First-principles data

Calculations on N_{Al} in aluminium nitride (AlN) (charge -3, spin 1/2, about C1 symmetry, nucleus: Al with 4 N at 1.81 to 1.90 Å, 2.89 Å from the atom with the most spin) with r2SCAN on HSE06 geometries (remark: the isotropic part lacks core polarization) yield an isotropic component of the aluminum-27 hyperfine interaction of -19.2 MHz and an axial part b of the aluminum-27 hyperfine interaction (A∥ = A_iso + 2b) of 1.14 MHz.

With PBEsol on HSE06 geometries, we obtain for Zr_{Al} in alpha-aluminum(III) oxide (charge -1, spin 1, about C3 symmetry, nucleus: Al with 6 O at 1.81 to 1.99 Å, 3.63 Å from the atom with the most spin, mean of 3 alike) (remark: the isotropic part lacks core polarization) an isotropic component of the aluminum-27 hyperfine interaction of 15.5 MHz and an axial part b of the aluminum-27 hyperfine interaction (A∥ = A_iso + 2b) of 0.59 MHz.